Calculated properties

According to r2SCAN, Sc-substituted polar orthorhombic HfO₂ with Sc on 6.25% of cation sites and 1.56% of the O sites vacant to compensate it ((111) film, -3% biaxial strain, one Hf₃₀Sc₂O₆₃ SQS) (remark: not checked against measurements) has a direction-averaged clamped-strain static permittivity of 20.2, an out-of-plane static relative permittivity of the film, strain-clamped of 21.7, a direction-averaged optical permittivity of 4.70, an εaa(0) at fixed strain, a being the long axis of 17.8, a static dielectric tensor component ε22 at constant strain of 21.0 and a static relative permittivity εr along the polar c-axis at constant strain of 21.7.
At the LDA level, tetragonal P42/nmc HfO₂ with Mg substituting 6.25% of the cation sites and charge-compensating vacancies on 3.12% of the O sites (coherent with the (111) plane of the polar phase at 0% biaxial strain, in its own most stable orientation, one SQS supercell (Hf₃₀Mg₂O₆₂)) (remark: the same calculation in r2SCAN+rVV10 missed its lab check; the tetragonal cell is distorted, and is tetragonal only on average) shows a direction-averaged clamped-strain static permittivity of 31.8, a strain-clamped static relative permittivity normal to the film, c axis at about 55° to the normal of 31.8, a smallest principal value of εr^S (static) of 20.2, an intermediate principal value of the clamped static dielectric tensor of 33.4 and a largest principal static dielectric constant at fixed strain of 41.8.
According to r²SCAN+rVV10, HfO₂ with the monoclinic P21/c structure, Ba acceptors on 3.12% of the cation sublattice, O-site vacancies (1.56%) providing charge compensation (coherent with the (111) plane of the polar phase at -1% biaxial strain, in its own most stable orientation, one SQS supercell (Hf₃₁BaO₆₃)) (remark: not checked against measurements) has a direction-averaged clamped-strain static permittivity of 21.6, a strain-clamped static permittivity along the film normal, long axis at ~55° and twofold axis at ~55° to the normal, normal within its acute angle of 19.5, a direction-averaged optical permittivity of 4.54, a smallest principal value of εr^S (static) of 15.7, an intermediate principal value of the clamped static dielectric tensor of 20.8 and a largest principal static dielectric constant at fixed strain of 28.3.
According to LDA, a rutile (001) TiO₂/GeO₂ SL (5 then 1 cation planes per repeat, cell relaxed to zero stress and then held fixed, C2/m symmetry, axes referred to ideal rutile with a ≤ b, one domain, 0 K) (remark: the same calculation in r2SCAN+rVV10 missed its lab check; undoped rutile TiO2 comes out much too soft) has an average total (electronic + ionic) dielectric constant of 132, a static εr normal to the layers of 141, a static dielectric constant ε0 in the a direction of 128, a b-axis static dielectric constant of 128 and a static relative permittivity along the c axis of 141.
According to r²SCAN+rVV10, Sn-doped tetragonal HfO₂ (P42/nmc) with 6.25% of the cation sites substituted (fully relaxed, single Hf₃₀Sn₂O₆₄ SQS) (remark: this method missed its lab check; linear only in small fields; functionals disagree widely) has a direction-averaged clamped-strain static permittivity of 93.9, a smallest principal value of εr^S (static) of 17.4, an intermediate principal value of the clamped static dielectric tensor of 86.3 and a largest principal static dielectric constant at fixed strain of 177.9.
At the r2SCAN level, La-substituted polar orthorhombic ZrO₂ with La on 6.25% of cation sites and 1.56% of the O sites vacant to compensate it ((001) film, 0% biaxial strain, one Zr₃₀La₂O₆₃ SQS) (remark: not checked against measurements) shows a direction-averaged clamped-strain static permittivity of 27.1, an out-of-plane static relative permittivity of the film, strain-clamped of 29.8, a direction-averaged optical permittivity of 4.98, an εaa(0) at fixed strain, a being the long axis of 23.0, a static dielectric tensor component ε22 at constant strain of 28.4 and a static relative permittivity εr along the polar c-axis at constant strain of 29.8.
At the LDA level, a coherent periodic TiO₂/ZrO₂ multilayer in the anatase structure with (100)-oriented layers (1 and 1 cation planes in turn, stress-free, space group P21/m, the ideal anatase cell's axes, single domain at 0 K and fixed strain) (remark: the same calculation in r2SCAN+rVV10 missed its lab check) shows an average total (electronic + ionic) dielectric constant of 27.4, a static εr normal to the layers of 24.9, a static dielectric constant ε0 in the a direction of 25.4, a b-axis static dielectric constant of 38.5 and a static relative permittivity along the c axis of 18.2.
At the LDA level, the Ruddlesden-Popper phase Sr₂ZrO₄ ((001) film at -2% biaxial strain, space group Pbca, the ideal Ruddlesden-Popper cell's axes a ≤ b, single domain at 0 K and fixed strain) (remark: not checked against measurements) shows an average total (electronic + ionic) dielectric constant of 22.6, an out-of-plane ε(0) of 14.2, a static dielectric constant ε0 in the a direction of 26.7, a b-axis static dielectric constant of 26.7 and a static relative permittivity along the c axis of 14.2.
According to r²SCAN+rVV10, polar orthorhombic HfO₂ (space group Pca2₁) ((101) film, +2% epitaxial strain) (remark: not checked against measurements) has a direction-averaged clamped-strain static permittivity of 23.1, an out-of-plane static relative permittivity of the film, strain-clamped of 20.4, a direction-averaged optical permittivity of 4.73, an εaa(0) at fixed strain, a being the long axis of 19.6, a static dielectric tensor component ε22 at constant strain of 26.3 and a static relative permittivity εr along the polar c-axis at constant strain of 23.4.
At the PBEsol level, a rutile TiO₂ supercell (8 formula units) with 2 Y and 1 W substituting for Ti atoms (T = 0 K, single domain, strain fixed at the zero-stress geometry, most favorable configuration found, SG Imm2, ideal rutile cell axes, a ≤ b) (remark: the same calculation in r2SCAN+rVV10 missed its lab check; the cell is polar, so this may be a frozen ferroelectric's response; undoped rutile TiO2 comes out much too soft) shows an average total (electronic + ionic) dielectric constant of 52.5, a static dielectric constant ε0 in the a direction of 57.9, a b-axis static dielectric constant of 57.9 and a static relative permittivity along the c axis of 41.7.
At the LDA level, tetragonal (P42/nmc) HfO2 with Gd on 12.5% of the cation sites, Ge on 6.25% of the cation sites and compensating vacancies on 3.12% of the O sites (stress-free, one quasi-random Hf26Gd4Ge2O62 cell) (remark: the same calculation in r2SCAN+rVV10 missed its lab check; the tetragonal cell is distorted, and is tetragonal only on average) shows a direction-averaged clamped-strain static permittivity of 33.1, a smallest principal value of εr^S (static) of 25.4, an intermediate principal value of the clamped static dielectric tensor of 28.1 and a largest principal static dielectric constant at fixed strain of 45.8.
According to HSE06, m-phase ZrO₂ (P21/c), uncompensated V_O site fraction 6.25% (Zr₃₂O₆₀ supercell, cell shape and volume relaxed to zero stress) (remark: not checked against measurements) has a direction-averaged clamped-strain static permittivity of 19.5, a direction-averaged optical permittivity of 5.55, a smallest principal value of εr^S (static) of 16.3, an intermediate principal value of the clamped static dielectric tensor of 20.2 and a largest principal static dielectric constant at fixed strain of 22.0.
At the HSE06 level, tetragonal (P42/nmc) Hf0.5Zr0.5O2 with Sc on 6.25% of the cation sites, compensating vacancies on 1.56% of the O sites and uncompensated vacancies on 1.56% of the O sites (stress-free, one quasi-random Hf15Zr15Sc2O62 cell) (remark: the same calculation in r2SCAN+rVV10 missed its lab check; the tetragonal cell is distorted, and is tetragonal only on average; linear only in small fields) shows a direction-averaged clamped-strain static permittivity of 38.4, a smallest principal value of εr^S (static) of 19.7, an intermediate principal value of the clamped static dielectric tensor of 44.8 and a largest principal static dielectric constant at fixed strain of 50.7.
According to r²SCAN+rVV10, polar orthorhombic (Pca21) Hf0.5Zr0.5O2 with Sr on 6.25% of the cation sites and compensating vacancies on 3.12% of the O sites ((111) film at 0% biaxial strain, one quasi-random Hf15Zr15Sr2O62 cell) (remark: not checked against measurements) has a direction-averaged clamped-strain static permittivity of 23.2, an out-of-plane static relative permittivity of the film, strain-clamped of 23.9, a direction-averaged optical permittivity of 4.77, an εaa(0) at fixed strain, a being the long axis of 20.8, a static dielectric tensor component ε22 at constant strain of 23.4 and a static relative permittivity εr along the polar c-axis at constant strain of 25.4.
According to PBEsol, Gd-substituted polar orthorhombic ZrO₂ with Gd on 6.25% of cation sites and 1.56% of the O sites vacant to compensate it ((001) film, +3% biaxial strain, one Zr₃₀Gd₂O₆₃ SQS) (remark: not checked against measurements) has a direction-averaged clamped-strain static permittivity of 31.5, an out-of-plane static relative permittivity of the film, strain-clamped of 33.6, a direction-averaged optical permittivity of 5.41, an εaa(0) at fixed strain, a being the long axis of 24.2, a static dielectric tensor component ε22 at constant strain of 36.7 and a static relative permittivity εr along the polar c-axis at constant strain of 33.6.
At the r²SCAN+rVV10 level, cation–anion codoped Pca2₁ HfO₂ (Gd on 3.12% of cation sites, F on 1.56% of anion sites) (fully relaxed, single Hf₃₁GdO₆₃F SQS) shows a direction-averaged clamped-strain static permittivity of 20.9, an εaa(0) at fixed strain, a being the long axis of 18.6, a static dielectric tensor component ε22 at constant strain of 22.6 and a static relative permittivity εr along the polar c-axis at constant strain of 21.5.
According to HSE06, monoclinic (P21/c) HfO2 with Y on 6.25% of the cation sites, Sc on 6.25% of the cation sites and compensating vacancies on 3.12% of the O sites (stress-free, one quasi-random Hf28Y2Sc2O62 cell) has a direction-averaged clamped-strain static permittivity of 16.6, a smallest principal value of εr^S (static) of 14.5, an intermediate principal value of the clamped static dielectric tensor of 17.0 and a largest principal static dielectric constant at fixed strain of 18.2.
According to LDA, polar orthorhombic (Pca21) HfO2 with Er on 12.5% of the cation sites and compensating vacancies on 3.12% of the O sites (stress-free, one quasi-random Hf28Er4O62 cell) has a direction-averaged clamped-strain static permittivity of 22.6, an εaa(0) at fixed strain, a being the long axis of 19.6, a static dielectric tensor component ε22 at constant strain of 22.9 and a static relative permittivity εr along the polar c-axis at constant strain of 25.3.
At the r2SCAN level, polar orthorhombic (space group No. 29) Hf₀.₅Zr₀.₅O₂ co-substituted with La (3.12% of cation sites) and Al (3.12% of cation sites) plus compensating O-site vacancies (1.56% of O sites) (fully relaxed, single Hf₁₅Zr₁₅LaAlO₆₃ SQS) shows a direction-averaged clamped-strain static permittivity of 23.9, an εaa(0) at fixed strain, a being the long axis of 21.5, a static dielectric tensor component ε22 at constant strain of 24.8 and a static relative permittivity εr along the polar c-axis at constant strain of 25.6.
At the LDA level, ZrO₂ with the monoclinic P21/c structure, Sr acceptors on 3.12% of the cation sublattice, O-site vacancies (1.56%) providing charge compensation (coherent with the (001) plane of the polar phase at -1% biaxial strain, in its own most stable orientation, one SQS supercell (Zr₃₁SrO₆₃)) (remark: not checked against measurements) shows a direction-averaged clamped-strain static permittivity of 19.0, a static εzz at fixed strain, z along the film normal, the long axis along z and the twofold axis normal to z of 16.0, a direction-averaged optical permittivity of 5.26, a smallest principal value of εr^S (static) of 15.8, an intermediate principal value of the clamped static dielectric tensor of 20.0 and a largest principal static dielectric constant at fixed strain of 21.0.
At the PBEsol level, tetragonal P42/nmc ZrO₂ with Li substituting 6.25% of the cation sites and charge-compensating vacancies on 4.69% of the O sites (fully relaxed, single Zr₃₀Li₂O₆₁ SQS) (remark: the same calculation in r2SCAN+rVV10 missed its lab check; the tetragonal cell is distorted, and is tetragonal only on average; linear only in small fields) shows a direction-averaged clamped-strain static permittivity of 32.0, a smallest principal value of εr^S (static) of 26.5, an intermediate principal value of the clamped static dielectric tensor of 28.9 and a largest principal static dielectric constant at fixed strain of 40.6.
According to PBEsol, polar orthorhombic (Pca21) HfO2 with La on 12.5% of the cation sites and compensating vacancies on 3.12% of the O sites, with the dopants clustered on neighbouring sites (stress-free, Hf28La4O62 cell) (remark: the polar phase is strongly distorted) has a direction-averaged clamped-strain static permittivity of 29.4, an εaa(0) at fixed strain, a being the long axis of 23.3, a static dielectric tensor component ε22 at constant strain of 33.4 and a static relative permittivity εr along the polar c-axis at constant strain of 31.5.
At the LDA level, MgO in the rock-salt structure ((111) film clamped to the lattice of VN, space group R-3m, pseudocubic axes a ≤ b ≤ c, single domain at 0 K and fixed strain) (remark: not checked against measurements; r2SCAN+rVV10 misses the rise in permittivity seen in real (Be,Mg)O films) shows an average total (electronic + ionic) dielectric constant of 8.35, an out-of-plane ε(0) of 8.38, a static dielectric constant ε0 in the a direction of 8.35, a b-axis static dielectric constant of 8.35 and a static relative permittivity along the c axis of 8.35.
According to LDA, tetragonal (P42/nmc) ZrO2 with Bi on 12.5% of the cation sites and compensating vacancies on 3.12% of the O sites (stress-free, one quasi-random Zr28Bi4O62 cell) (remark: the same calculation in r2SCAN+rVV10 missed its lab check; the tetragonal cell is distorted, and is tetragonal only on average) has a direction-averaged clamped-strain static permittivity of 37.1, a smallest principal value of εr^S (static) of 26.0, an intermediate principal value of the clamped static dielectric tensor of 38.5 and a largest principal static dielectric constant at fixed strain of 46.8.